Crystal, Case, Theory, Remark, Result
amorphous In-Ga-Zn oxide (In:Ga:Zn = 1:2:1), "In atom (with a share of the trapped electrons; neighbours O at 2.07, 2.16 and 2.23 Å; nearest metal Ga at 2.64 Å; 1.25 Å from the defect) at an O vacancy (charge 0; the missing O was bonded to 1 In, 1 Ga and 1 Zn; nearest metals In at 1.3 Å, Ga at 1.7 Å, Zn at 3.2 Å, In at 3.4 Å and Zn at 3.5 Å)", HSE06 ΔSCF on r2SCAN geometries, not checked against measurements; a learned potential made the glass; includes a lasting rearrangement of the glass, In 3d core-level binding energy shift relative to the In average in the defect-free film 0.20 eV
a-InZnO (In:Zn = 2:1), "In atom (bonded to 6 O at 2.07 to 2.38 Å) (the lower in coupling of 2 such), defect-free, melt-quenched sample 7", LAK on r2SCAN geometries, "such values missed their lab check, which had only other elements; a learned potential made the glass", ¹¹⁵In C_Q -231 MHz
"β-Si3N4(0001), surface coverage 6.0 NH2 nm⁻² and 6.0 NH nm⁻²", "reaction N-H* + Mn(EtCp)2 → N-Mn(EtCp)* + EtCpH (first ligand exchange), cell cross-section 1.50 nm² parallel to the surface", RPBE//r2SCAN+rVV10, not checked against measurements; the gas's spin state is unsure, "E_ads before reaction (negative = bound) -0.43 eV; reaction energy ΔE, separated reactants → separated products 0.37 eV; energy of the separated products relative to the separated reactants, at the best site found 0.36 eV; product-complex energy relative to the separated reactants (products adsorbed, not yet desorbed) 1.35 eV"
clean Al(111), "ordered monolayer of the sulfonic acid C10H5F17O3S (R-SO3H → RSO3* + ½ H2, R = 1H,1H,2H,2H-perfluorodecyl), packing density 2.9 molecules/nm², 1 per supercell", rev-vdW-DF2, this kind of calculation missed its lab check; such changes were mostly too negative; a thicker slab binds a little more weakly, work function change upon coating 0.08 eV
amorphous In-Ga oxide (In:Ga = 1:2), "O atom (neighbours Ga at 1.87 Å (which has 4 O), Ga at 2.02 Å (3 O), In at 2.10 Å (5 O), In at 2.34 Å (6 O); 2.65 Å from the defect) at an O vacancy holding two H (charge 0; as two H on metals; the missing O was bonded to 2 Ga; nearest metals Ga at 1.7 Å, Ga at 1.9 Å, Ga at 2.6 Å, In at 3.4 Å and In at 3.5 Å)", LAK on r2SCAN geometries, such values missed their lab check; a learned potential made the glass; includes a lasting rearrangement of the glass, ¹⁷O C_Q 2.97 MHz; electric field gradient asymmetry parameter 0.67
W diffusion along the coincidence interface of Ru(0001) with Al-terminated α-Al2O3(0001), "matched at 3:1 surface cells, rotated by 30°, Al2O3 strained by -1.6% and -1.6%", PBEsol, the same calculation in r2SCAN missed its lab check; an idealized interface; not relaxed in its magnetic state; the cell's two interfaces act on each other across the thin layer, "[2-1-10] diffusion activation energy, migration plus any defect formation 3.40 eV; [01-10] diffusion activation energy, migration plus any defect formation 3.40 eV"
"one H2O molecule on suspended monolayer 1H-MoS2 with a single-ring hole, three Mo and three S columns in top view removed", -, r2SCAN+rVV10, "r2SCAN+rVV10 missed its lab check on the few such cases measured; the empty sheet may be in a higher spin state; the gas bonds to the opening on its way, and may stay there; the molecule can also react with the sheet; only a gas that has settled in a well meets a barrier", permeation transition-state energy relative to the gas phase -1.73 eV
the aqueous oxidation of the Ge-H bond of GeH2(SiH3)-H (a cluster model of SiGe) by H2O2 with HF, "3 further explicit waters, etchant at 1 mol/L, its parts already together, one-step oxidation", B3LYP-D4/C-PCM, "this method missed its lab check; B3LYP-D4 and ωB97M-V disagree, so the saddle may be misplaced; ωB97M-V's barriers for Ge and SiGe are far above those from measured etch rates", ΔG(lower → upper point) at T = 25 °C using the barrier-determining pair from ωB97M-V 110.7 kJ/mol
"Y/V co-substituted Pca2₁ Hf0.5Zr0.5O2 (Y on 9.38% of cation sites, V on 9.38% of cation sites)", "fully relaxed, one Hf13Zr13Y3V3O64 special quasirandom structure (SQS), single-domain, x_1 along the long axis and x_3 along P, with P referenced to fluorite", r²SCAN, not checked against measurements; the polar phase is strongly distorted, elastic stiffness coefficient c11 (Voigt notation) 227 GPa; elastic stiffness coefficient c22 (Voigt notation) 334 GPa; elastic stiffness coefficient c33 (Voigt notation) 359 GPa; elastic stiffness coefficient c23 (Voigt notation) 129 GPa; elastic stiffness coefficient c13 (Voigt notation) 75 GPa; elastic stiffness coefficient c12 (Voigt notation) 89 GPa
amorphous-phase TiSi2O6, "reaction Ti-O + NH3 → Ti-NH2 + H-O of one molecule with one Ti-O bond, site-averaged over 3 representative bonds", PBE0-D3(BJ) on r2SCAN+rVV10 geometries, the same calculation in r2SCAN+rVV10 missed its lab check on reaction energies; a learned potential made the glass; the search is unsure in glasses with a metal; at some sites the attacked bond doesn't fully break, "reaction energy ΔE referenced to the isolated molecule and the bare glass, negative if favorable 0.38 eV"
H3PO4-mediated splitting of the Ti–O bond in the Ti(OH)3-OSi(OH)3 cluster model of titanium silicate in aqueous media, "pathway with the entering group first bound to the metal, at 1 M etchant with 3 more explicit waters", PBE0-D3(BJ)/SMD//B3LYP-D4, "this method missed its lab check; the metal has fewer neighbors than in many solids, so may react far more easily than its film; the metal may hold too few waters; ωB97M-V's barriers on metals are below measured ones; forms with a further bridge, which can be much lower, were left out", Gibbs energy of activation at 25 °C taken as the largest increase from the reactants or any preceding minimum 45.1 kJ/mol
"amorphous mixed oxide of indium, gallium and zinc in the atomic proportions 2:1:1", "O atom (bonded to 1 In, 1 Ga and 1 Zn; 3.97 Å from the defect) at interstitial H (charge +1; as a hydroxyl; nearest metals Zn at 2.5 Å, In at 2.5 Å, Ga at 2.7 Å, In at 2.7 Å and In at 2.9 Å)", r²SCAN, "not checked against measurements; a learned potential made the glass; includes a lasting rearrangement of the glass; without the cell's charged background, about 0.2 eV higher per unit of positive charge; with the core hole its sign may differ", O 1s XPS binding energy shift (initial-state approximation) referenced to the mean of all O sites in the defect-free film -0.12 eV; initial-state O 1s core-level binding energy shift relative to the same atom in the defect-free structure 0.00 eV
NbOI2-type ZrOF2 monolayer, structural relaxation initialized in a polar state, PBEsol, the same calculation in r2SCAN+rVV10 missed its lab check; it has no polar well, δ_M along the M–O chain axis 0.000 angstrom
Ru(acac)2(CO)2* → Ru(acac)(CO)2* + acac* on Ru(0001)/NH (3.8 NH per nm²), "1.59 nm² cell, acac: acetylacetonate", harmonic transition-state theory on rev-vdW-DF2, "this method missed its lab check on clean surfaces' barriers; any barrier to entering the layer is left out; DFT didn't follow the whole path; may be too fast, as any rise to the separated fragments isn't counted", "log10 of the probability of reaction per impinging gas molecule at 300 °C, provided the layer does not block it 0.0"
melt-quenched amorphous InGaZnO4 (quench rate 270 K/ps), "O atom (neighbours Zn at 1.96 Å (which has 4 O), In at 2.03 Å (5 O), In at 2.13 Å (6 O)), no defects, quench #6, broadening = 1 eV, energy calibrated to expt. ZnO peak", r2SCAN with half a core hole, not checked against measurements; a learned potential made the glass, peak absorption cross section at the oxygen K edge (1st peak out of 3) 0.85 Mb; X-ray absorption cross-section σ at the 2nd of 3 O K-edge peaks 1.18 Mb; O K-edge absorption cross section at the 3rd of 3 peaks 0.34 Mb
rhombohedral lanthanum aluminum oxide, "Co(Al) defect, M_tot = 0 μ_B at q = 0, M_tot = 1 μ_B at q = -1, metastable state at q = -1", HSE06, a lower electronic state was found, (0/-1) defect level above the top of the valence band 3.17 eV; (0/-1) defect level below the bottom of the conduction band 2.29 eV